DFT results

Sc_Al + Sc_Al defect pair at the 180° domain wall parallel to (21-30) in hexagonal wurtzite AlN, an IDB* with a kink every 2½ cells, whose step moves those kinks, charge 0, defect at (0.333, 0.667, 0) and (-0.667, 0.667, 0) of the non-polar parent's cell, one defect per 82 Å² of wall by r2SCAN+rVV10 → smallest Sc bond length, most stable domain-wall configuration 2.01 Å, Bader atomic charge of Sc in the minimum-energy configuration at the domain wall 1.87 e, shortest bond length of Sc in the energetically favored domain 2.02 Å, Bader charge of Sc in its preferred domain 1.87 e